aminated monoclinic HfO2(001), with 3.8 bridging NH2 and 3.8 bridging OH per nm², surface Hf atom (bonded to 5 O and N, and to F of the adsorbate; 1.3 Å below the adsorbate-free surface's top heavy atom) beside reacted NF3 (split into F2N (on N) and F (on Hf)), coverage 0.95 per nm² by r2SCAN+rVV10 (remark: the surface is metastable, as it has a lower form; other products may be lower) -> shortest Hf–O bond 2.00 Å, longest Hf–O bond 2.20 Å, internuclear distance of the hafnium-nitrogen bond 2.54 Å, Hf(surface)-F(adsorbate) bond distance 2.10 Å